Computed values

crystal  space group  case  method  remark  result
LaPtGe2Si  I4mm  -  rev-vdW-DF2  -  atomic volume 20.2 Å3/atom
monoclinic C$_{10}$H$_{2}$I$_{2}$O$_{2}$S$_{2}$  C2/c  -  r2SCAN+D3(BJ)  -  formation energy from the elements -0.05 eV per atom
tetragonal RbGeO  I4/mmm  -  DFT-LDA  -  N(E) within ~0.2 eV of E$_{F}$ 0.187 states/eV per atom
tetragonal MgCuSTe  P4/mmm  under 3 GPa pressure  PET-OMat-S (machine-learned potential)  -  atomic volume 19.3 Å3/atom
AgIrS2  P-3m1  -  vdW-DF-cx  without LO-TO splitting  highest optical phonon frequency at Γ 329 1/cm
tetragonal Zr$_{2}$Pd$_{2}$Sn  P4/mbm  -  DFT (PBEsol)  -  N(E) within ~0.2 eV of E$_{F}$ 0.490 states/eV per atom; G$_{H}$ 50.86 GPa; E$_{VRH}$ 136.8 GPa; C$_{11}$ 208.7 GPa; C$_{12}$ 114.0 GPa; C$_{13}$ 123.5 GPa
orthorhombic Au$_{2}$SiSe$_{3}$  Cmc2$_{1}$  -  DFT (PBEsol)  -  harmonic mean of the directional hole effective masses 0.718 mₑ; median optical transition energy E$_{med}$ 4.224 eV
Nb2VN3  Cm  +2.4% uniaxial strain along [100]  DFT (r2SCAN)  -  atomic volume 10.1 Å3/atom
tetragonal PdAu$_{6}$Sn  I4/mmm  -  vdW-DF-C09  -  atomic volume 17.6 Å3/atom
tetragonal Ca$_{2}$Ti$_{2}$O$_{5}$  P4/mmm  -  DFT (r2SCAN)  -  C$_{33}$ 196.1 GPa; C$_{44}$ 54.92 GPa; isotropic Poisson ratio (VRH) 0.287; aggregate compressional wave velocity V$_{P}$ 8.139 km/s; isotropic aggregate V$_{S}$ 4.450 km/s; elastic Debye temperature θ$_{D}$ 643.7 K
tetragonal TaIr$_{2}$Al$_{5}$  I4/mmm  -  hybrid DFT (HSE06)  without LO-TO splitting  highest optical phonon frequency at Γ 397 1/cm
monoclinic CsInSe$_{3}$  Cc  -  PET-OMAD-S (machine-learned potential)  -  lowest zone-centre optic mode frequency (negative when imaginary) 23.22 1/cm
tetragonal La$_{2}$FeIr$_{4}$Ge$_{3}$  P$\bar{4}$m2  -  mBEEF  not the ground state  net magnetization 0.26 μB per atom
rhombohedral SeS$_{2}$  R$\bar{3}$m  -  r2SCANh  -  calculated bandgap 1.17 eV
monoclinic Ta$_{2}$Mo$_{3}$  C2/m  -  rev-vdW-DF2  -  atomic volume 16.4 Å3/atom
rhombohedral FeCuP$_{2}$O$_{6}$  R3  -  DFT (PBEsol)  doubtful: the cells may be in different spin or electronic states, so their differences needn't come from the stated change  absorption edge at α = 10 μm⁻¹ 0.491 eV; spectral reflectance at 589 nm 15.45 %; n(589 nm) 2.021; extinction coefficient at 589 nm 0.659; n(193 nm) 1.645; extinction coefficient at 193 nm 0.526
tetragonal V$_{3}$Se  I$\bar{4}$2m  [001] axis strained uniaxially by +4.5%  DFT (PBEsol)  -  atomic volume 13.5 Å3/atom
CaIrO3-type Al$_{2}$O$_{3}$  Cmcm  under 1.5 GPa pressure  DFT (PBEsol)  -  CBM effective mass 0.36 mₑ
orthorhombic TaWIr$_{3}$Co$_{3}$  Amm2  under 10 GPa pressure  DFT (PBEsol)  -  N(E) within ~0.2 eV of E$_{F}$ 0.661 states/eV per atom; highest spin magnetic moment among all atomic sites 0.000 μ_B
rhombohedral AsNi$_{2}$GaO$_{6}$  R3  using the SbNi$_{2}$GaO$_{6}$ cell parameters  MACE-MPA-0 (machine-learned potential)  -  G$_{H}$ 35.81 GPa; E$_{VRH}$ 96.24 GPa; C$_{11}$ 229.7 GPa; C$_{12}$ 89.36 GPa; C$_{13}$ 26.99 GPa; C$_{33}$ 194.6 GPa
tetragonal FeSnAl  I4mm  -  DFT (PBEsol)  -  atomic volume 15.2 Å3/atom
Ag2SnCl6  R-3  -2% biaxial strain in the (0001) plane  mTASK  doubtful  harmonic mean of the directional hole effective masses 2.622 mₑ
hexagonal RbAlPH  P6$_{3}$mc  -  hybrid DFT (HSE06)  -  formation energy from the elements -0.54 eV per atom
La3CuTiS7  P63  -  DFT (PBEsol)  without LO-TO splitting  highest optical phonon frequency at Γ 452 1/cm